Relaxed structures from a DFT study of Te on Sb's site at the Sb core of the 90° Shockley partial in GaSb (F-43m)

They can include metastable forms and reference structures, such as a clean host or a free molecule. Learned potentials proposed many of the starting structures, and made any amorphous part.

The host after the guest has left (288 Ga and 288 Sb atoms), relaxed in r2SCAN:
576
Lattice="21.2393 -21.3152 0.0118 23.7565 21.3152 -0.032 0 0 17.3492" pbc="T T T"
Ga 24.577 -17.306 0.043
Sb 16.933 -14.681 0.033
Sb 24.472 -14.646 0.021
Ga 19.444 -13.776 0.03
Ga 26.94 -13.71 0.003
Sb 11.878 -11.124 0.021
Sb 19.432 -11.108 0.016
Ga 21.944 -10.217 0.005
Sb 21.998 -7.554 -0.001
Ga 16.99 -6.663 0.001
Ga 9.318 -6.624 0.025
Sb 9.228 -3.954 0.035
Sb 38.266 2.998 0.031
Sb 8.256 3.116 -0.004
Sb 15.509 3.222 -0.01
Ga 40.774 3.966 0.028
Ga 20.552 7.54 -0.016
Ga 35.606 7.485 -0.002
Sb 20.589 10.185 -0.006
Sb 28.063 10.227 -0.012
Ga 23.07 11.098 -0.007
Ga 30.579 11.114 -0.015
Sb 23.042 13.754 0.011
Sb 30.563 13.783 -0.005
Ga 18.081 14.544 0.015
Ga 25.53 14.656 0.009
Sb 25.428 17.315 0.028
Ga 20.433 18.176 0.04
Sb 22.099 -18.208 0.062
Sb 39.256 -4.135 0.06
Ga 4.165 -3.098 0.051
Sb 41.316 -0.487 0.121
Ga 8.599 0.435 0.1
Ga 1.255 0.454 0.131
Sb 3.79 -0.441 0.153
Ga 38.758 0.355 0.18
Ga 14.944 0.661 0.337
Ga 12.657 0.658 1.346
Sb 13.242 -3.872 2.012
Ga 33.795 0.353 1.992
Sb 11.864 3.149 2.025
Sb 30.627 -11.08 2.125
Ga 33.125 -10.257 2.136
Sb 33.125 -7.627 2.127
Ga 35.629 -6.863 2.13
Ga 13.184 -6.564 2.102
Ga 28.241 -6.642 2.131
Sb 35.628 -4.255 2.092
Sb 28.367 -3.986 2.121
Ga 15.871 -3.06 2.142
Ga 30.87 -3.092 2.107
Sb 31.222 -0.45 2.053
Ga 26.254 0.468 2.125
Sb 34.248 3.005 2.107
Sb 26.595 3.119 2.135
Ga 29.142 4.013 2.122
Ga 7.023 4.064 2.136
Ga 14.278 4.138 2.122
Sb 14.344 6.749 2.148
Sb 29.265 6.68 2.14
Ga 16.849 7.529 2.146
Ga 31.806 7.549 2.14
Ga 9.41 7.603 2.092
Sb 16.868 10.155 2.14
Sb 18.332 -18.22 2.236
Ga 20.828 -17.31 2.224
Sb 20.721 -14.654 2.199
Sb 28.179 -14.609 2.154
Ga 15.63 -13.822 2.202
Ga 23.218 -13.76 2.185
Sb 15.645 -11.129 2.182
Sb 23.197 -11.1 2.172
Ga 10.626 -10.177 2.192
Ga 18.167 -10.225 2.187
Ga 25.69 -10.191 2.163
Sb 10.646 -7.475 2.187
Sb 18.222 -7.549 2.187
Sb 25.742 -7.536 2.152
Ga 20.751 -6.669 2.171
Sb 5.47 -3.961 2.223
Sb 20.891 -4.005 2.175
Ga 38.039 -3.27 2.237
Ga 23.422 -3.101 2.152
Ga 7.98 -3.022 2.249
Sb 16.412 -0.441 2.238
Sb 23.718 -0.447 2.162
Ga 18.908 0.423 2.188
Sb 4.585 3.108 2.199
Sb 19.145 3.079 2.152
Ga 36.883 3.813 2.182
Ga 21.638 3.981 2.152
Sb 36.869 6.533 2.172
Sb 21.765 6.639 2.153
Ga 24.26 7.553 2.15
Sb 24.312 10.214 2.163
Sb 31.856 10.232 2.151
Ga 19.347 11.048 2.164
Ga 26.814 11.12 2.161
Sb 19.321 13.688 2.183
Sb 26.799 13.784 2.177
Ga 21.782 14.625 2.181
Ga 29.307 14.687 2.174
Sb 21.676 17.28 2.204
Ga 24.139 18.193 2.196
Sb 23.769 20.85 2.239
Ga 42.488 0.445 2.281
Ga 5.09 0.465 2.299
Sb 37.594 -0.671 2.401
Sb 7.679 -0.356 2.439
Sb 12.667 -0.383 3.877
Sb 34.988 -0.671 4.107
Ga 34.513 -3.268 4.245
Ga 12.088 -2.983 4.233
Ga 30.017 0.47 4.233
Ga 10.665 4.107 4.225
Sb 10.646 6.738 4.244
Ga 26.952 -13.744 4.337
Sb 26.924 -11.088 4.326
Ga 14.388 -10.182 4.34
Ga 21.947 -10.223 4.341
Ga 29.411 -10.196 4.301
Sb 22.005 -7.56 4.332
Sb 14.419 -7.484 4.311
Sb 29.443 -7.549 4.3
Ga 31.94 -6.697 4.293
Ga 24.511 -6.65 4.319
Sb 24.656 -3.992 4.311
Sb 32.011 -4.05 4.277
Ga 19.636 -3.105 4.34
Ga 27.169 -3.083 4.291
Sb 27.485 -0.433 4.275
Sb 15.427 3.093 4.268
Sb 22.852 3.092 4.321
Sb 30.392 3.114 4.286
Sb 8.194 3.229 4.337
Ga 32.985 3.941 4.28
Ga 17.919 3.956 4.314
Ga 25.37 4.011 4.308
Sb 18.04 6.607 4.312
Sb 33.059 6.625 4.305
Sb 25.506 6.675 4.316
Ga 20.527 7.509 4.322
Ga 35.608 7.483 4.334
Ga 13.124 7.596 4.316
Ga 28.023 7.581 4.311
Sb 13.121 10.219 4.305
Sb 20.573 10.161 4.331
Sb 28.087 10.252 4.325
Ga 15.633 11.006 4.306
Ga 23.055 11.083 4.331
Ga 30.61 11.16 4.321
Sb 15.626 13.626 4.294
Sb 23.028 13.742 4.348
Sb 30.628 13.846 4.334
Ga 25.514 14.645 4.344
Sb 22.102 -18.203 4.392
Ga 24.583 -17.299 4.376
Sb 16.936 -14.689 4.372
Sb 24.47 -14.644 4.353
Ga 19.446 -13.783 4.368
Sb 11.879 -11.126 4.358
Sb 19.437 -11.117 4.351
Ga 16.965 -6.627 4.355
Ga 9.401 -6.505 4.366
Sb 39.26 -4.13 4.4
Sb 17.061 -3.952 4.362
Sb 9.426 -3.791 4.375
Ga 4.13 -3.108 4.381
Sb 19.979 -0.455 4.419
Sb 3.749 -0.449 4.398
Ga 15.154 0.419 4.39
Ga 22.518 0.44 4.358
Ga 1.23 0.457 4.414
Sb 38.265 2.997 4.371
Ga 40.774 3.959 4.368
Ga 18.084 14.55 4.355
Sb 25.403 17.303 4.362
Ga 20.439 18.179 4.38
Sb 41.32 -0.485 4.475
Ga 38.757 0.355 4.526
Ga 8.789 0.664 4.704
Ga 11.072 0.647 5.704
Ga 33.787 0.352 6.326
Sb 35.626 -4.255 6.428
Ga 30.868 -3.094 6.445
Sb 31.211 -0.45 6.391
Sb 34.245 3.004 6.445
Sb 11.813 3.141 6.373
Ga 9.417 7.582 6.432
Sb 20.724 -14.655 6.539
Sb 28.174 -14.604 6.521
Ga 15.629 -13.823 6.531
Ga 23.221 -13.762 6.526
Sb 15.645 -11.131 6.506
Sb 23.197 -11.1 6.511
Sb 30.629 -11.094 6.464
Ga 10.625 -10.181 6.524
Ga 18.169 -10.235 6.516
Ga 25.69 -10.192 6.491
Ga 33.117 -10.243 6.48
Sb 18.23 -7.563 6.505
Sb 33.122 -7.617 6.467
Sb 10.643 -7.481 6.53
Sb 25.74 -7.535 6.487
Ga 35.628 -6.861 6.468
Ga 20.758 -6.677 6.499
Ga 13.179 -6.567 6.5
Ga 28.239 -6.639 6.469
Sb 5.442 -3.988 6.536
Sb 20.901 -4.016 6.491
Sb 28.365 -3.982 6.461
Sb 13.229 -3.872 6.486
Ga 23.433 -3.108 6.482
Ga 7.942 -3.045 6.526
Sb 23.775 -0.458 6.488
Ga 26.293 0.469 6.456
Sb 4.576 3.121 6.537
Sb 19.115 3.069 6.491
Sb 26.603 3.121 6.473
Ga 36.88 3.814 6.521
Ga 14.299 4.002 6.455
Ga 21.622 3.968 6.483
Ga 29.148 4.016 6.459
Ga 7.028 4.073 6.532
Sb 36.866 6.533 6.51
Sb 21.757 6.629 6.489
Sb 14.323 6.653 6.469
Sb 29.267 6.681 6.477
Ga 16.821 7.496 6.476
Ga 24.253 7.544 6.484
Ga 31.807 7.549 6.474
Sb 16.858 10.131 6.474
Sb 24.307 10.206 6.497
Sb 31.856 10.232 6.488
Ga 19.338 11.036 6.5
Ga 26.807 11.108 6.493
Sb 19.32 13.681 6.519
Sb 26.787 13.771 6.508
Ga 21.782 14.624 6.52
Ga 29.291 14.667 6.497
Sb 21.683 17.282 6.544
Ga 24.148 18.2 6.54
Sb 18.337 -18.224 6.575
Ga 20.831 -17.314 6.562
Ga 38.036 -3.271 6.575
Ga 15.824 -3.022 6.554
Sb 7.338 -0.428 6.634
Ga 18.671 0.428 6.579
Ga 42.528 0.444 6.625
Ga 4.855 0.458 6.599
Sb 23.829 20.863 6.585
Sb 37.585 -0.672 6.743
Sb 16.07 -0.36 6.737
Sb 11.066 -0.417 8.213
Sb 34.987 -0.672 8.438
Ga 29.412 -10.192 8.632
Sb 14.452 -7.534 8.645
Sb 29.445 -7.546 8.634
Ga 31.941 -6.692 8.634
Sb 32.013 -4.047 8.616
Ga 34.516 -3.269 8.584
Ga 27.163 -3.082 8.632
Ga 11.732 -3.011 8.561
Sb 27.479 -0.431 8.627
Ga 22.547 0.438 8.644
Ga 30.016 0.469 8.58
Sb 30.392 3.114 8.625
Ga 32.985 3.942 8.619
Ga 25.362 4.004 8.641
Ga 10.679 4.092 8.56
Sb 33.058 6.626 8.643
Sb 10.636 6.721 8.601
Ga 13.123 7.567 8.632
Ga 28.01 7.563 8.648
Sb 13.12 10.198 8.628
Ga 15.63 10.996 8.639
Sb 15.623 13.618 8.63
Sb 22.099 -18.208 8.737
Ga 24.577 -17.306 8.717
Sb 16.933 -14.68 8.708
Sb 24.472 -14.646 8.696
Ga 19.444 -13.776 8.705
Ga 26.94 -13.71 8.678
Sb 11.878 -11.124 8.696
Sb 19.433 -11.108 8.691
Sb 26.919 -11.065 8.664
Ga 14.398 -10.217 8.676
Ga 21.944 -10.217 8.679
Sb 21.999 -7.554 8.674
Ga 16.99 -6.663 8.676
Ga 24.509 -6.653 8.659
Ga 9.318 -6.624 8.7
Sb 39.256 -4.136 8.735
Sb 9.228 -3.954 8.71
Sb 17.121 -3.999 8.668
Sb 24.648 -3.993 8.656
Ga 4.165 -3.098 8.725
Ga 19.675 -3.126 8.665
Sb 20.027 -0.477 8.663
Sb 38.266 2.999 8.706
Sb 8.256 3.116 8.671
Sb 22.845 3.091 8.652
Sb 15.509 3.222 8.665
Ga 17.989 4.033 8.658
Ga 40.774 3.966 8.703
Sb 18.068 6.664 8.651
Sb 25.495 6.665 8.653
Ga 20.552 7.54 8.658
Ga 35.606 7.485 8.673
Sb 20.589 10.185 8.668
Sb 28.063 10.227 8.663
Ga 23.07 11.098 8.668
Ga 30.579 11.114 8.66
Sb 23.042 13.754 8.686
Sb 30.563 13.783 8.67
Ga 18.081 14.544 8.69
Ga 25.53 14.656 8.683
Sb 25.428 17.315 8.702
Ga 20.433 18.175 8.714
Sb 41.315 -0.488 8.797
Sb 3.79 -0.441 8.828
Ga 8.599 0.435 8.774
Ga 1.256 0.454 8.804
Ga 38.758 0.356 8.858
Ga 14.944 0.661 9.011
Ga 12.657 0.658 10.02
Sb 13.242 -3.872 10.686
Sb 31.228 -0.45 10.727
Ga 33.805 0.353 10.669
Sb 11.864 3.149 10.699
Sb 28.179 -14.608 10.829
Sb 23.198 -11.1 10.846
Sb 30.628 -11.079 10.8
Ga 33.125 -10.256 10.811
Ga 25.69 -10.191 10.838
Sb 33.126 -7.626 10.802
Sb 25.742 -7.536 10.827
Ga 35.63 -6.861 10.805
Ga 20.751 -6.669 10.845
Ga 13.184 -6.564 10.777
Ga 28.241 -6.642 10.806
Sb 35.629 -4.253 10.767
Sb 20.891 -4.005 10.849
Sb 28.369 -3.985 10.796
Ga 15.871 -3.06 10.817
Ga 23.422 -3.101 10.826
Ga 30.871 -3.091 10.782
Sb 23.719 -0.447 10.837
Ga 26.255 0.468 10.8
Sb 34.25 3.006 10.782
Sb 19.145 3.079 10.827
Sb 26.595 3.119 10.809
Ga 21.638 3.981 10.827
Ga 29.143 4.013 10.797
Ga 7.023 4.064 10.81
Ga 14.278 4.138 10.797
Sb 36.869 6.534 10.847
Sb 21.765 6.639 10.828
Sb 14.344 6.749 10.823
Sb 29.265 6.68 10.815
Ga 16.849 7.529 10.821
Ga 31.806 7.548 10.814
Ga 9.41 7.604 10.767
Ga 24.26 7.553 10.825
Sb 16.868 10.156 10.815
Sb 24.312 10.214 10.837
Sb 31.856 10.232 10.826
Ga 19.347 11.047 10.838
Ga 26.814 11.12 10.835
Ga 29.307 14.687 10.849
Sb 18.333 -18.22 10.911
Ga 20.828 -17.31 10.898
Sb 20.721 -14.653 10.874
Ga 15.631 -13.822 10.876
Ga 23.218 -13.759 10.86
Sb 15.645 -11.128 10.857
Ga 10.626 -10.177 10.866
Ga 18.167 -10.225 10.862
Sb 10.646 -7.475 10.862
Sb 18.222 -7.549 10.862
Sb 5.47 -3.961 10.897
Ga 38.042 -3.27 10.912
Ga 7.98 -3.022 10.923
Sb 16.411 -0.441 10.912
Ga 18.908 0.423 10.863
Sb 4.585 3.109 10.873
Ga 36.885 3.814 10.858
Sb 19.321 13.688 10.857
Sb 26.799 13.784 10.852
Ga 21.782 14.625 10.855
Sb 21.676 17.279 10.878
Ga 24.139 18.193 10.87
Sb 23.771 20.85 10.913
Ga 42.491 0.446 10.955
Ga 5.09 0.465 10.973
Sb 37.601 -0.671 11.082
Sb 7.679 -0.356 11.113
Sb 12.667 -0.383 12.552
Sb 34.996 -0.67 12.787
Ga 34.515 -3.267 12.921
Ga 12.088 -2.983 12.908
Sb 27.487 -0.433 12.949
Ga 30.021 0.47 12.907
Sb 15.427 3.093 12.943
Ga 10.665 4.107 12.9
Sb 10.646 6.738 12.919
Sb 16.936 -14.689 13.046
Sb 24.471 -14.644 13.028
Ga 19.447 -13.783 13.042
Ga 26.952 -13.743 13.012
Sb 11.879 -11.126 13.033
Sb 19.437 -11.117 13.025
Sb 26.925 -11.088 13
Ga 14.389 -10.182 13.015
Ga 21.947 -10.222 13.016
Ga 29.411 -10.195 12.975
Sb 22.006 -7.56 13.007
Sb 14.419 -7.484 12.985
Sb 29.444 -7.548 12.975
Ga 31.94 -6.696 12.968
Ga 16.965 -6.627 13.029
Ga 24.511 -6.649 12.994
Ga 9.401 -6.505 13.04
Sb 17.061 -3.952 13.036
Sb 24.657 -3.992 12.986
Sb 32.013 -4.049 12.952
Sb 9.426 -3.791 13.05
Ga 19.636 -3.105 13.015
Ga 27.17 -3.083 12.966
Ga 22.518 0.44 13.032
Sb 38.266 2.997 13.046
Sb 22.852 3.092 12.995
Sb 30.393 3.114 12.96
Sb 8.194 3.229 13.012
Ga 32.986 3.941 12.955
Ga 17.919 3.956 12.989
Ga 25.37 4.011 12.982
Ga 40.774 3.96 13.043
Sb 18.039 6.607 12.987
Sb 33.059 6.624 12.98
Sb 25.506 6.675 12.991
Ga 20.527 7.509 12.996
Ga 35.608 7.483 13.009
Ga 13.124 7.596 12.991
Ga 28.023 7.581 12.985
Sb 13.122 10.219 12.979
Sb 20.573 10.161 13.005
Sb 28.087 10.252 12.999
Ga 15.633 11.007 12.981
Ga 23.055 11.083 13.006
Ga 30.61 11.16 12.996
Sb 15.626 13.627 12.969
Sb 23.028 13.742 13.022
Sb 30.628 13.846 13.008
Ga 18.085 14.549 13.029
Ga 25.514 14.645 13.019
Sb 25.403 17.303 13.036
Sb 22.102 -18.203 13.067
Ga 24.583 -17.299 13.051
Sb 39.261 -4.131 13.075
Ga 4.13 -3.108 13.056
Sb 19.979 -0.455 13.093
Sb 41.326 -0.486 13.149
Sb 3.75 -0.449 13.073
Ga 15.154 0.419 13.065
Ga 1.231 0.457 13.088
Ga 20.44 18.178 13.055
Ga 38.767 0.355 13.204
Ga 8.789 0.664 13.379
Ga 11.072 0.647 14.379
Ga 33.791 0.351 15.007
Sb 11.813 3.141 15.048
Sb 30.629 -11.093 15.138
Sb 33.123 -7.617 15.143
Ga 35.628 -6.86 15.143
Ga 28.239 -6.638 15.143
Sb 35.627 -4.253 15.104
Sb 28.365 -3.982 15.136
Ga 30.869 -3.093 15.12
Sb 31.214 -0.45 15.067
Ga 26.294 0.469 15.13
Sb 34.246 3.004 15.121
Sb 26.604 3.121 15.147
Ga 14.299 4.002 15.13
Ga 29.148 4.015 15.133
Sb 14.323 6.653 15.143
Ga 31.807 7.549 15.149
Ga 9.417 7.583 15.106
Sb 16.858 10.131 15.148
Sb 18.337 -18.224 15.25
Ga 20.831 -17.314 15.236
Sb 20.724 -14.655 15.214
Sb 28.174 -14.604 15.196
Ga 15.629 -13.823 15.206
Ga 23.221 -13.762 15.2
Sb 15.645 -11.131 15.18
Sb 23.197 -11.1 15.186
Ga 10.625 -10.181 15.198
Ga 18.169 -10.235 15.191
Ga 25.69 -10.192 15.166
Ga 33.117 -10.243 15.154
Sb 18.23 -7.563 15.179
Sb 10.643 -7.481 15.205
Sb 25.74 -7.535 15.162
Ga 20.758 -6.677 15.174
Ga 13.179 -6.567 15.174
Sb 5.442 -3.988 15.21
Sb 20.901 -4.016 15.165
Sb 13.229 -3.872 15.161
Ga 38.038 -3.27 15.248
Ga 23.433 -3.108 15.156
Ga 7.942 -3.045 15.201
Ga 15.824 -3.022 15.228
Sb 23.775 -0.458 15.162
Sb 4.576 3.121 15.212
Sb 19.115 3.069 15.165
Ga 36.881 3.813 15.195
Ga 21.622 3.968 15.157
Ga 7.028 4.073 15.206
Sb 36.867 6.533 15.184
Sb 21.756 6.63 15.164
Sb 29.267 6.681 15.151
Ga 16.821 7.496 15.151
Ga 24.253 7.544 15.158
Sb 24.307 10.206 15.171
Sb 31.856 10.232 15.163
Ga 19.338 11.036 15.174
Ga 26.807 11.109 15.168
Sb 19.32 13.68 15.195
Sb 26.787 13.771 15.182
Ga 21.782 14.624 15.195
Ga 29.291 14.667 15.172
Sb 21.684 17.282 15.219
Ga 24.149 18.2 15.215
Sb 7.337 -0.428 15.309
Ga 18.671 0.428 15.254
Ga 42.531 0.444 15.3
Ga 4.855 0.458 15.274
Sb 23.831 20.864 15.259
Sb 37.589 -0.672 15.413
Sb 16.07 -0.36 15.412
Sb 11.066 -0.417 16.888
Sb 34.989 -0.671 17.122
Ga 11.732 -3.011 17.236
Ga 10.679 4.092 17.235
Sb 26.919 -11.065 17.339
Ga 29.412 -10.192 17.307
Sb 14.452 -7.534 17.32
Sb 29.445 -7.546 17.309
Ga 24.509 -6.653 17.334
Ga 31.94 -6.692 17.309
Sb 17.121 -3.999 17.342
Sb 24.648 -3.993 17.33
Sb 32.013 -4.047 17.291
Ga 34.516 -3.268 17.26
Ga 19.675 -3.126 17.34
Ga 27.162 -3.082 17.307
Sb 20.027 -0.477 17.337
Sb 27.478 -0.431 17.302
Ga 22.547 0.438 17.318
Ga 30.014 0.469 17.254
Sb 22.845 3.091 17.326
Sb 30.391 3.114 17.299
Ga 32.984 3.943 17.293
Ga 17.99 4.033 17.332
Ga 25.362 4.004 17.315
Sb 33.057 6.627 17.318
Sb 10.636 6.721 17.275
Sb 18.068 6.664 17.326
Sb 25.495 6.665 17.327
Ga 13.123 7.567 17.306
Ga 28.011 7.563 17.322
Sb 13.12 10.198 17.303
Ga 15.63 10.996 17.314
Sb 15.623 13.618 17.304
Ga 14.398 -10.218 17.351
